LaCuGeO (space group P4/nmm), (102) surface; DFT-r2SCAN; adsorption energy of whole NH3 in r2SCAN -0.78 eV
Al15VTe8S16 (space group Pc), (010) surface; DFT-r2SCAN; adsorption energy of whole NH3 in r2SCAN -1.64 eV
ordered Ba$_{2}$Sn$_{0.5}$Ge$_{0.5}$ (space group P2$_{1}$/m, No. 11), (100) surface plane; DFT-r2SCAN; adsorption energy of whole NH3 in r2SCAN -0.60 eV
Ga$_{6}$Cu$_{6}$Hf (space group Immm, No. 71), (101) surface plane; DFT-r2SCAN; adsorption energy of whole NH3 in r2SCAN -1.33 eV
Y5CSe4 (space group I4/m), (001) surface; DFT-r2SCAN; adsorption energy of whole NH3 in r2SCAN -0.92 eV
Ni$_{14}$ScSi (space group P4/mmm, No. 123), (101) surface plane; DFT-r2SCAN; adsorption energy of whole NH3 in r2SCAN -1.17 eV
Np$_{2}$P$_{2}$H (space group Ibam, No. 72), (010) surface plane; DFT-r2SCAN; adsorption energy of whole NH3 in r2SCAN -0.79 eV
Mn$_{2}$YSi$_{2}$ (space group I4/mmm, No. 139), (001) surface plane; DFT-r2SCAN; adsorption energy of whole NH3 in r2SCAN -0.87 eV
HfCe$_{2}$N$_{3}$ (space group P$\bar{3}$m1, No. 164), (10$\bar{1}$2) surface plane; DFT-r2SCAN; adsorption energy of whole NH3 in r2SCAN -0.68 eV
antiperovskite PbSr$_{3}$O, (211) surface plane; DFT-r2SCAN; adsorption energy of whole NH3 in r2SCAN -0.79 eV
ordered Ca$_{2}$Ge$_{0.5}$Si$_{0.5}$ (space group Pmc2$_{1}$, No. 26), (010) surface plane; DFT-r2SCAN; adsorption energy of whole NH3 in r2SCAN -0.79 eV
SrCa3Zr16C12N8 (space group R-3m), (01-15) surface; DFT-r2SCAN; adsorption energy of whole NH3 in r2SCAN -0.78 eV
Hf$_{5}$C$_{3}$N$_{2}$ (space group R$\bar{3}$m, No. 166), (10$\bar{1}$10) surface plane; DFT-r2SCAN; adsorption energy of whole NH3 in r2SCAN -0.93 eV
Sc$_{4}$AsSe$_{3}$ (space group P$\bar{3}$m1, No. 164), (10$\bar{1}$0) surface plane; DFT-r2SCAN; adsorption energy of whole NH3 in r2SCAN -1.12 eV
Al$_{2}$Ga$_{2}$Cu$_{6}$HfGe$_{2}$ (space group Immm, No. 71), (010) surface plane; DFT-r2SCAN; adsorption energy of whole NH3 in r2SCAN -1.34 eV
Ta$_{3}$HfC$_{4}$ (space group Pm$\bar{3}$m, No. 221), (100) surface plane; DFT-r2SCAN; adsorption energy of whole NH3 in r2SCAN -0.93 eV
GaCo$_{2}$Dy (space group Pmma, No. 51), (001) surface plane; DFT-r2SCAN; adsorption energy of whole NH3 in r2SCAN -0.98 eV
ThGeO (space group Cmcm, No. 63), (021) surface plane; DFT-r2SCAN; adsorption energy of whole NH3 in r2SCAN -1.04 eV
HfSc$_{2}$S$_{4}$ (space group Cmmm, No. 65), (201) surface plane; DFT-r2SCAN; adsorption energy of whole NH3 in r2SCAN -1.00 eV
PbCa$_{4}$Sr$_{2}$SiO$_{2}$ (space group I4/mmm, No. 139), (100) surface plane; DFT-r2SCAN; adsorption energy of whole NH3 in r2SCAN -0.78 eV
InNi$_{4}$Mg (space group F$\bar{4}$3m, No. 216), (100) surface plane; DFT-r2SCAN; adsorption energy of whole NH3 in r2SCAN -0.97 eV
GaCo$_{3}$ (space group P6$_{3}$/mmc, No. 194), (10$\bar{1}$0) surface plane; DFT-r2SCAN; adsorption energy of whole NH3 in r2SCAN -0.62 eV
Ba2CuSi3 (space group P6/mmm), (20-21) surface; DFT-r2SCAN; adsorption energy of whole NH3 in r2SCAN -0.63 eV
SnCoMn$_{2}$ (space group Imm2, No. 44), (112) surface plane; DFT-r2SCAN; adsorption energy of whole NH3 in r2SCAN -0.64 eV